First-principles data

| crystal | system | functional | remark | result |
|---|---|---|---|---|
| Mo in place of one Al atom in the top plane of the Al/Sc-terminated Al3Sc(111) surface | - | r2SCAN+rVV10 on rescaled rev-vdW-DF2 geometries | the same calculation in rev-vdW-DF2 missed its lab check on pure metals | substitution energy (Mo taken from solid Mo, Al returned to solid Al) 1.77 eV; segregation energy (from the like site 4.9 Å deep, negative if this site is favored) 0.66 eV |
| Ag in place of one Ti atom 4.0 Å below the Al-terminated Al3Ti(110) surface | - | RPBE on rescaled rev-vdW-DF2 geometries | the same calculation in rev-vdW-DF2 missed its lab check on pure metals | substitution energy (Ag taken from solid Ag, Ti returned to solid Ti) 1.46 eV |
| substitutional S impurity at a lattice site 4.6 Å beneath the (10-10) surface of Ru | - | RPBE on rescaled rev-vdW-DF2 geometries | the same calculation in rev-vdW-DF2 missed its lab check on pure metals | substitution energy (S taken from gaseous H2S minus H2, Ru returned to solid Ru) 2.40 eV |
| Mo occupying a single Si vacancy 2.6 Å below the MnP-type RhSi(011) surface with Si termination | c > a > b cell setting | r2SCAN+rVV10 on rescaled rev-vdW-DF2 geometries | the same calculation in rev-vdW-DF2 missed its lab check on pure metals | substitution energy (Mo taken from solid Mo, Si returned to solid Si) 2.99 eV |
| Mo in place of one Ti atom 4.7 Å below the Si-terminated C54-TiSi2(111) surface | axes a < b < c | r2SCAN+rVV10 on rescaled rev-vdW-DF2 geometries | the same calculation in rev-vdW-DF2 missed its lab check on pure metals; the clean surface is partly reconstructed | substitution energy (Mo taken from solid Mo, Ti returned to solid Ti) 0.37 eV |
| C in place of one N atom 4.8 Å below the N-terminated ε-TaN(10-11) surface | - | RPBE on rescaled rev-vdW-DF2 geometries | the same calculation in rev-vdW-DF2 missed its lab check on pure metals; run without spin, though it may be magnetic | substitution energy (C taken from gaseous CH4 minus 2 H2, N returned to gaseous NH3 minus 3/2 H2) 1.66 eV |
| substitutional Ag impurity at a lattice site 5.2 Å beneath the (110) surface of Rh | - | r2SCAN+rVV10 on rescaled rev-vdW-DF2 geometries | the same calculation in rev-vdW-DF2 missed its lab check on pure metals | substitution energy (Ag taken from solid Ag, Rh returned to solid Rh) 1.10 eV |
| Br substituting for one Co atom at a depth of 4.1 Å in Al/Co-terminated CoAl(110) | - | rev-vdW-DF2 | this method missed its lab check on pure metals | substitution energy (Br taken from gaseous HBr minus ½ H2, Co returned to ferromagnetic solid Co) 5.45 eV |
| substitutional Ni impurity at a lattice site 4.6 Å beneath the (100) surface of W | - | RPBE on rescaled rev-vdW-DF2 geometries | the same calculation in rev-vdW-DF2 missed its lab check on pure metals | substitution energy (Ni taken from ferromagnetic solid Ni, W returned to solid W) 1.12 eV |
| Ge replacing one Ni atom at a depth of 4.4 Å in Ni-terminated δ-Ni2Si(100) | c > a > b cell setting | rev-vdW-DF2 | this method missed its lab check on pure metals; the clean slab may be magnetic | substitution energy (Ge taken from solid Ge, Ni returned to ferromagnetic solid Ni) 2.25 eV |
| substitutional Ta at the Mo site 3.1 Å below the Si-terminated (112) surface of tetragonal MoSi2 | - | BEEF-vdW on rescaled rev-vdW-DF2 geometries | the same calculation in rev-vdW-DF2 missed its lab check on pure metals | substitution energy (Ta taken from solid Ta, Mo returned to solid Mo) 0.51 eV; segregation energy (from the like site 5.0 Å deep, negative if this site is favored) -0.05 eV |
| Mg in place of one Si atom 1.5 Å below the Si-terminated CoSi2(111) surface | - | RPBE on rescaled rev-vdW-DF2 geometries | the same calculation in rev-vdW-DF2 missed its lab check on pure metals; the thin clean slab is slightly more stable with its upper planes slid; metastable, as the impurity lies lower away from the site | substitution energy (Mg taken from solid Mg, Si returned to solid Si) 1.41 eV; segregation energy (from the like site 6.1 Å deep, negative if this site is favored) 0.18 eV |
| Zn in place of one Co atom in the top plane of the ferromagnetic Co(0001) surface | - | rev-vdW-DF2 | this method missed its lab check on pure metals | substitution energy (Zn taken from solid Zn, Co returned to ferromagnetic solid Co) -0.57 eV; segregation energy (from the like site 4.0 Å deep, negative if this site is favored) -0.72 eV |
| In in place of one Si atom 1.9 Å below the Si-terminated NbSi2(10-12) surface | - | RPBE on rescaled rev-vdW-DF2 geometries | the same calculation in rev-vdW-DF2 missed its lab check on pure metals; not fully relaxed | substitution energy (In taken from gaseous InH3 minus 3/2 H2, Si returned to solid Si) 0.51 eV; segregation energy (from the like site 4.1 Å deep, negative if this site is favored) 0.21 eV |
| Si-terminated PtSi(011) slab with Sn substituted at one Si site 3.1 Å below the surface | c > a > b cell setting | RPBE on rescaled rev-vdW-DF2 geometries | the same calculation in rev-vdW-DF2 missed its lab check on pure metals | substitution energy (Sn taken from solid α-Sn, Si returned to solid Si) 0.96 eV; segregation energy (from the like site 5.1 Å deep, negative if this site is favored) -0.03 eV |
| RuAl(100) slab with one Ir atom substituted at the Ru site 1.3 Å below its Al-terminated surface | - | rev-vdW-DF2 | this method missed its lab check on pure metals | substitution energy (Ir taken from solid Ir, Ru returned to solid Ru) -0.64 eV |